Crystal; Symmetry; Method; Remark; Mixing energy relative to CaBi and PtBi in the P63/mmc structure [meV/atom]
CaPtBi2; P-6m2; LDA; doubtful: the cell and its end members may not have kept one structure; 159.0